* O dangling bond (backed by two Hf) with F in place of the O near the interface of amorphous HfO2 on monolayer MoS2, 1.2 Å into the amorphous HfO2 from interface 1: r²SCAN+rVV10 (remark: one site in one model; shallow levels aren't counted) stable net charge for a Fermi energy anywhere between the band edges of the MoS₂ monolayer 0.00 e